Computed values

crystal & space group & case & theory & remark & net magnetization [Bohr magnetons per atom] \\
\hline
Co2Fe7 (0001) surface & No. 164 & film thickness 14.6 Å & PBEsol & - & 2.36 \\
WIrCo2 & Cmcm & (001) surface, 8.3 Å film & r²SCAN+rVV10 & - & 0.47 \\
Ni5Mn (100) surface & No. 65 & film thickness 7.0 Å & PBEsol & - & 1.11 \\
Cu3Ag2Co (11-20) surface & No. 164 & film thickness 8.0 Å & HSE06 & doubtful: the cells may be in different spin or electronic states, so their differences needn't come from the stated change & 0.33 \\
Al3CoRhRu (11-20) surface & No. 156 & film thickness 4.1 Å & r²SCAN+rVV10 & - & 0.34 \\
VAgBaTe3 & No. 11 & - & HISS & - & 0.33 \\
Co3Ni & Pm-3m & - & HSE06 & doubtful: the cells may be in different spin or electronic states, so their differences needn't come from the stated change & 1.53 \\
CoSmGe (100) surface & No. 62 & film thickness 3.6 Å & PBEsol+SOC & doubtful & 1.68 \\